Calculated properties

1. Mn3C2(01-12) [R-3c], top layer Mn, then C: r2SCAN on-site magnetic moment μ of the outermost Mn atoms 2.77 μB
2. BaMnB2O5(100) [P2_1/c], top layer O, then Ba: r2SCAN+U on-site magnetic moment μ of the outermost Mn atoms 4.11 μB
3. BaMnIrO6(0001) [P312], top layer a half-occupied layer of Ba, then 3 O: r2SCAN+U on-site magnetic moment μ of the outermost Mn atoms 2.55 μB, on-site magnetic moment μ of the outermost Ir atoms 1.06 μB
4. ZnV3O8(010) [Iba2], top layer a half-occupied layer of O, then a half-occupied layer of O and O: r2SCAN+U on-site magnetic moment μ of the outermost V atoms 0.01 μB
5. Ta2FeB2(201) [P4/mbm], top layer B, then Ta: r2SCAN on-site magnetic moment μ of the outermost Fe atoms 2.23 μB
6. SnMoF5 [C2/c], (110) surface, ending in Sn over 2 F: r2SCAN+U on-site magnetic moment μ of the outermost Mo atoms 1.74 μB
7. Fe2NiGa inverse Heusler alloy(100), top layer a half-occupied layer of FeGa, then FeNi: r2SCAN on-site magnetic moment μ of the outermost Fe atoms 3.12 μB, on-site magnetic moment μ of the outermost Ni atoms 0.61 μB
8. LaMgGe(101) [P4/nmm], top layer La, then Mg: r2SCAN on-site magnetic moment μ of the outermost La atoms 0.39 μB